At the PBEsol level, SrInCuS2Se (Cmcm, #63) shows an electron effective mass m* of 0.15 m_e.
According to LDA, C2N2Te3 (Pnma, #62) has an electron effective mass m* of 0.55 m_e.